Computed values

* bare α-Al2O3(0001), C atom (in C5HF6O2; bonded to H and 2 C) of reacted hexafluoroacetylacetone (enol) (split into C5HF6O2 (on Al) and H (on O)), coverage 0.73 per nm²: r2SCAN on r2SCAN+rVV10 geometries (remark: other products may be lower; less sure, as electrons probably drifted into a level that the hole pulls down) Bader charge of C (with the core hole, counting its charge) -1.21 e, adsorbate's gain of Bader electrons with the core hole (which overstates the charge transfer) 0.16
* H-covered Ru(0001) (θ = 1 ML, fcc sites), C atom (in C5H9N2, which has no bond to the surface; bonded to H, C and N; one of 2 alike) of reacted 1,3-dimethylimidazol-2-ylidene (turned into C5H9N2 (with H from the slab, with no bond to the surface)), coverage 0.99 × 10¹⁴ cm⁻²: r2SCAN on r2SCAN+rVV10 geometries (remark: other products may be lower; the hole is probably overscreened in this small cell; a charge-transfer final state, so the main line may lie higher) Bader charge of C (with the core hole, counting its charge) -0.82 e, adsorbate's gain of Bader electrons with the core hole (which overstates the charge transfer) 0.85
* bare monoclinic HfO2(-111), C atom (in C2H6N; bonded to 3 H and N; one of 2 alike) of the adsorbed product of the step Hf(NMe2)4 → Hf(NMe2)3* + NMe2*, coverage 0.76 per nm²: r2SCAN on r2SCAN+rVV10 geometries (remark: the product may have lower forms) Bader charge of C (ground state) 0.45 e, Bader charge of C (with the core hole, counting its charge) -0.75 e, adsorbate's gain of Bader electrons with the core hole (which overstates the charge transfer) 0.20, range of the initial-state C 1s shifts over the like atoms (highest less lowest) 0.31 eV
* Si0.5Ge0.5(100)-(2×1):H with one H per dimer atom, C atom (in C6H18N3Zr; bonded to 3 H and N; one of 6 alike) of the adsorbed product of the step Si-H* + Zr(NMe2)4 → Si-Zr(NMe2)3* + HNMe2, coverage 0.82 × 10¹⁴ cm⁻²: r2SCAN on r2SCAN+rVV10 geometries (remark: one random arrangement of the alloy; the product may have lower forms) Bader charge of C (ground state) 0.41 e, Bader charge of C (with the core hole, counting its charge) -0.76 e, adsorbate's gain of Bader electrons with the core hole (which overstates the charge transfer) 0.16, range of the initial-state C 1s shifts over the like atoms (highest less lowest) 0.25 eV
* Mo(110) (clean surface), C atom (bonded to 2 O and C, and to Mo of the surface) of intact adsorbed acetic acid, coverage 0.89 × 10¹⁴ cm⁻²: r2SCAN on r2SCAN+rVV10 geometries Bader charge of C (ground state) 0.62 e, Bader charge of C (with the core hole, counting its charge) -0.13 e, adsorbate's gain of Bader electrons with the core hole (which overstates the charge transfer) 0.69
* α-cristobalite SiO2(101) slab with single (Q3) silanols at a coverage of 4.9 nm⁻², C atom (in a molecule with no bond to the surface; bonded to 3 H and Si; one of 3 alike) of intact adsorbed SiMe3(NMe2), coverage 0.61 × 10¹⁴ cm⁻²: r2SCAN on r2SCAN+rVV10 geometries Bader charge of C (ground state) -0.78 e, Bader charge of C (with the core hole, counting its charge) -1.42 e, adsorbate's gain of Bader electrons with the core hole (which overstates the charge transfer) 0.04, range of the initial-state C 1s shifts over the like atoms (highest less lowest) 0.16 eV
* bare (100)-oriented silicon surface with asymmetric dimers in a primitive (2×2) pattern, C atom (in C3H9Si; bonded to 3 H and Si; one of 3 alike) of reacted SiMe3(OH) (split into C3H9Si (on Si) and OH (on Si)), coverage 0.85 × 10¹⁴ cm⁻²: r2SCAN on r2SCAN+rVV10 geometries (remark: other products may be lower) Bader charge of C (ground state) -0.69 e, Bader charge of C (with the core hole, counting its charge) -1.40 e, adsorbate's gain of Bader electrons with the core hole (which overstates the charge transfer) 0.60, range of the initial-state C 1s shifts over the like atoms (highest less lowest) 0.14 eV
* Ir(111) with a quarter monolayer of O adsorbed at fcc hollows in a (2×2) pattern, C atom (bonded to 2 H and 2 C; 4.1 Å above the adsorbate-free surface's top heavy atom) of intact adsorbed Ru(EtCp)2, coverage 0.98 × 10¹⁴ cm⁻²: r2SCAN on r2SCAN+rVV10 geometries (remark: partly dissociated, with a bond stretched by over 18%; the hole is probably overscreened in this small cell; a charge-transfer final state, so the main line may lie higher) Bader charge of C (with the core hole, counting its charge) -1.10 e, adsorbate's gain of Bader electrons with the core hole (which overstates the charge transfer) 0.49